- Ba2Nb3VO12 (P1): r2SCAN meta-GGA formation energy from the elements -3.04 eV/atom